| compound | case | functional | remark | Ga 2p XPS binding energy shift vs. the mean over Ga atoms in the defect-free film [eV] |
|---|---|---|---|---|
| amorphous-phase Ga₂O₃ | Ga atom (neighbours O at 1.83, 1.85, 1.86 and 1.88 Å; nearest metal Ga at 2.92 Å), defect-free, quenched sample 5 | LAK ΔSCF on r²SCAN geometries | not checked against measurements; a learned potential made the glass | 0.39 |
| amorphous InGaZnO4 (cooled at 270 K/ps) | Ga atom (with a share of the trapped electrons; neighbours O at 1.84, 1.93 and 1.98 Å; nearest metal Zn at 2.71 Å; 1.69 Å from the defect) at an O vacancy holding one H (charge -1; as H on metal; the missing O was bonded to 1 In, 1 Ga and 2 Zn; nearest metals Ga at 1.7 Å, Zn at 1.9 Å, In at 2.1 Å, Zn at 2.2 Å and Zn at 3.4 Å) | LAK ΔSCF on r²SCAN geometries | not checked against measurements; a learned potential made the glass; metals trap two of the electrons, and in HSE06 such forms are almost never as stable as charge +1; without the cell's charged background, about 0.2 eV higher per unit of positive charge | -0.53 |
| amorphous In-Ga-O with In:Ga = 1:5 | Ga atom (neighbours O at 1.81, 1.84, 1.85 and 1.88 Å; nearest metal Ga at 2.99 Å; 2.52 Å from the defect) at interstitial H (charge +1; as a hydroxyl; nearest metals Ga at 2.3 Å, Ga at 2.5 Å, Ga at 2.7 Å, In at 2.9 Å and In at 3.1 Å) | HSE06 ΔSCF on r²SCAN geometries | not checked against measurements; a learned potential made the glass; without the cell's charged background, about 0.2 eV higher per unit of positive charge | -0.05 |
| a-In–Ga–Zn–O with cation ratio In:Ga:Zn = 3:2:1 | Ga atom (with a share of the trapped electrons; neighbours O at 1.85, 1.90 and 1.91 Å; nearest metal Ga at 2.38 Å; 1.56 Å from the defect) at an O vacancy holding one H (charge -1; as H on metal; the missing O was bonded to 2 In and 2 Ga; nearest metals Ga at 1.6 Å, Ga at 1.7 Å, In at 2.5 Å, In at 2.9 Å and In at 3.5 Å) | r²SCAN ΔSCF | not checked against measurements; a learned potential made the glass; metals trap two of the electrons, and in HSE06 such forms are almost never as stable as charge +1; includes a lasting rearrangement of the glass; without the cell's charged background, about 0.2 eV higher per unit of positive charge | -0.57 |